Task: estimate the DFT (PBEsol) result for La on the Sr site in cubic perovskite SrFeO₃ (Pm-3m) (1 of 7 replaced).
Answer: substitution energy E_sub -2.60 eV

Q: What does vdW-DF-cx give for BaMo2WSe3 (P21/m) (remark: doubtful: it includes the strain energy of another functional's geometry)?
A: The enthalpy of mixing ΔH_mix from the P63/m end members BaMo₃Se₃ and BaW₃Se₃ is -1.338 meV atom⁻¹.

Task: estimate the r2SCAN meta-GGA result for a neutral native Y interstitial in rhombohedral Cl6 In2 Rb1 Y1 (R3) (30-atom supercell).
Answer: calculated largest eigenvalue gap in the neighborhood of the Fermi level 1.910 eV and calculated electronic gap between occupied and empty levels 0.630 eV

Task: estimate the DFT-LDA result for hexagonal Cu1 Ga1 Zr1(11-20) surface (P-6m2) (4.1 Å slab).
Answer: electronic DOS in a window of about ±0.2 eV centered on the Fermi energy 1.237 states/eV per atom

Task: estimate the r2SCAN meta-GGA result for In substituting for Mg in MgV2O6 (C2/c) (1 in 4).
Answer: substitution energy E_sub 3.24 eV

Task: estimate the r2SCAN meta-GGA result for orthorhombic As1 Rh1 Sc1 (Pnma).
Answer: a-axis lattice constant 6.549 Å, unit-cell edge length b 3.992 Å, unit cell dimension c 7.542 Å, calculated density 7.506 g/cm3, mean nearest-neighbor separation 2.580 Å and separation of the closest pair of atoms 2.482 Å

Q: What does HSE12 give for cubic Ag1 Cu1 Sc1 Y1 (F-43m) (remark: doubtful)?
A: The average Fermi velocity is 5.846 10⁵ m/s.

Task: estimate the r2SCAN meta-GGA result for Ta on the W site in monoclinic Ca1 O4 W1 (C2/c) (1 of 4 replaced).
Answer: total magnetic moment per cell 1 μ_B and maximum atom-resolved spin moment 0.156 μ_B

Task: estimate the OFR2 result for monoclinic F2 O2 Rb1 (C2/m).
Answer: calculated electronic band gap 0.00 eV

Task: estimate the r2SCAN meta-GGA result for a neutral vacancy on the Ra sublattice in cubic Fe1 O6 Ra2 Ta1 (Fm-3m) (40-atom supercell) (remark: not the ground state).
Answer: mean outward relaxation of the nearest neighbours around the defect 0.009 Å and maximum atomic displacement in the host lattice 0.297 Å

Task: estimate the r²SCAN+D3(BJ)-ATM result for monoclinic As3 B2 In2 P1(0 1 0) surface (Cm) (5.6 Å slab).
Answer: valence band maximum below the vacuum level 5.15 eV

Task: estimate the HSE06 hybrid DFT result for a neutral vacancy on the Si sublattice in orthorhombic Ge2 Si2 Ti3 V1 (Pmmm) (32-atom host supercell, chemical potentials taken from the elemental phases) (remark: doubtful: it includes the strain energy of another functional's geometry).
Answer: formation energy E_f 2.07 eV